Computed values

AlN, Y incorporated on the Al sublattice complexed with an Al vacancy, charge -1, spin 1, about Cs symmetry, nucleus: N with 3 Al at 1.86 to 1.88 Å, with the most spin, mean of 2 alike / HSE06 / ¹⁴N principal hyperfine coupling constant (smallest in magnitude): -1.89 MHz / nitrogen-14 hyperfine interaction tensor eigenvalue with the middle absolute value: -2.08 MHz / largest-magnitude principal component of the nitrogen-14 hyperfine interaction: 50.8 MHz / core polarisation term of the ¹⁴N isotropic HFCC: -17.5 MHz
h-BN, antisite N on the B sublattice, at the measured lattice, charge -1, spin 1/2, about Cs symmetry, nucleus: N with 2 B at 1.38 Å, 2.19 Å from the atom with the most spin / HSE06 (remark: a lower, rearranged state exists) / ¹⁴N principal hyperfine coupling constant (smallest in magnitude): 40.7 MHz / nitrogen-14 hyperfine interaction tensor eigenvalue with the middle absolute value: 41.2 MHz / largest-magnitude principal component of the nitrogen-14 hyperfine interaction: 68.4 MHz / core polarisation term of the ¹⁴N isotropic HFCC: -8.14 MHz